DFT results

compound, symmetry, case, theory, remark, surface energy per unit area [J m-2], experiment
(311) fcc Cu surface, -, 10.7 Å film, LDA (VWN), doubtful: it includes the strain energy of another functional's geometry, 2.11, Cu (Fm-3m): mean surface energy 1.72 J/m² (solid at melting point)
(010) monoclinic MoNbAs₂ surface, P2₁/m, 3.5 Å film, PBE, -, 1.16, -
(112̄0) rhombohedral Al₂NP surface, R3m, 5.2 Å film, PBEsol, -, 0.88, -
NbVO5, Cm, "(010) surface, 7.5 Å film", SevenNet-l3i5 (machine-learned potential), -, 0.39, -